Calculated properties

CsTcCl3 (space group P63/mmc); r²SCAN+rVV10; maximum atomic magnetic moment μ_max 0.19 Bohr magnetons; μ_0M_s 0.02 T; abs(P(EF)) 90 %; energy of the lowest non-ferromagnetic order relative to the ferromagnetic state 17 meV per magnetic atom
Al3Fe5O12 (space group P1, triclinic); DFT-PBE; maximum atomic magnetic moment μ_max 3.63 Bohr magnetons; μ_0M_s 0.90 T
W2Mn3B5 (space group Cmcm); DFT-r2SCAN; maximum atomic magnetic moment μ_max 2.65 Bohr magnetons; μ_0M_s 0.96 T; abs(P(EF)) 28 %; energy of the lowest non-ferromagnetic order relative to the ferromagnetic state 21 meV per magnetic atom
Sn2MnLiO6 (space group C2/m, monoclinic); r²SCAN+U; maximum atomic magnetic moment μ_max 3.38 Bohr magnetons; μ_0M_s 0.00 T; energy of the lowest non-ferromagnetic order relative to the ferromagnetic state -4 meV per magnetic atom
FeNa2Se2 (space group Ibam, orthorhombic); r²SCAN+rVV10; maximum atomic magnetic moment μ_max 3.32 Bohr magnetons; μ_0M_s 0.00 T; energy of the lowest non-ferromagnetic order relative to the ferromagnetic state -12 meV per magnetic atom
CoCuF6 (space group R-3, rhombohedral); DFT-HSE06; maximum atomic magnetic moment μ_max 1.29 Bohr magnetons; μ_0M_s 0.27 T; energy of the lowest non-ferromagnetic order relative to the ferromagnetic state 49 meV per magnetic atom
SnPdRhGd (space group F-43m, cubic); DFT-PBE; maximum atomic magnetic moment μ_max 6.95 Bohr magnetons; μ_0M_s 0.00 T; abs(P(EF)) 0.0 %; energy of the lowest non-ferromagnetic order relative to the ferromagnetic state -3 meV per magnetic atom
Y2Fe2Ni15 (space group R-3m); DFT-PBE; maximum atomic magnetic moment μ_max 2.71 Bohr magnetons; μ_0M_s 0.57 T; abs(P(EF)) 64 %; energy of the lowest non-ferromagnetic order relative to the ferromagnetic state 36 meV per magnetic atom
PdSb2O6 (space group P4_2/mnm, tetragonal); DFT-r2SCAN; maximum atomic magnetic moment μ_max 1.27 Bohr magnetons; μ_0M_s 0.00 T; energy of the lowest non-ferromagnetic order relative to the ferromagnetic state -41 meV per magnetic atom
Fe3Cl8 (space group P1, triclinic); DFT-r2SCAN; maximum atomic magnetic moment μ_max 3.71 Bohr magnetons; μ_0M_s 0.26 T; energy of the lowest non-ferromagnetic order relative to the ferromagnetic state -72 meV per magnetic atom
OsNiCd2O6 (space group P2_1/c, monoclinic); DFT-r2SCAN; maximum atomic magnetic moment μ_max 1.58 Bohr magnetons; μ_0M_s 0.00 T; abs(P(EF)) 100 %
SnMnTe2 (space group I4_1/amd, tetragonal); DFT-r2SCAN; maximum atomic magnetic moment μ_max 4.46 Bohr magnetons; μ_0M_s 0.00 T; energy of the lowest non-ferromagnetic order relative to the ferromagnetic state -29 meV per magnetic atom